DFT results

When the (11-20) surface of BaTaSbO6 (P312) (5.4 Å film) is calculated with PBE, the electron affinity (EA) is 3.75 eV.
We ran r2SCAN on a neutral sulfur vacancy defect (Vac_S) (next to 1 Hf and 2 Sn) in HfSn3S8 (hafnium tin sulfide) (R-3m, no. 166) (24-atom simulation cell, with respect to the elemental phases) (remark: doubtful: it includes the strain energy of another functional's geometry) and found that its energy of formation is 1.72 eV.
When Zn substituting for Li in AgLiTcCl6 (R3) (1 in 4) is calculated with MACE-MPA-0 (machine-learned potential), the ΔE_sub is 1.29 eV.
We ran PBEsol on the (11-20) surface of HfMoN2 (hafnium molybdenum nitride) (P-6m2, no. 187) (4.5 Å thick film) and found that its specific surface energy is 1.86 J/m².